Task: estimate the LAK on r2SCAN geometries result for an O atom (bonded to 3 In and 1 Ga; 3.70 Å from the defect) at interstitial H (charge -1; as a hydroxyl; nearest metals Ga at 2.5 Å, Ga at 2.7 Å, In at 2.7 Å, Zn at 2.7 Å and Ga at 2.8 Å) in amorphous InGaZnO4 (remark: such values missed their lab check; a learned potential made the glass; it may ionize in a larger cell; metals trap two of the electrons, and in HSE06 such forms are almost never as stable as charge +1; includes a lasting rearrangement of the glass).
Answer: quadrupole coupling C_Q of ¹⁷O 2.51 MHz